Computed values

monoclinic hafnia (P21/c), Mn on the Hf site, overall spin moment 4 μB when the defect charge is -1, 5 μB when it is -2 | DD-r²SCAN + one-dimensional multiphonon theory with HSE06 coupling (remark: such values missed their lab check badly, and real capture can be far faster) | σ_n(T = 300 K) for direct multiphonon capture of an electron at a defect of charge -1: 5e-23 cm²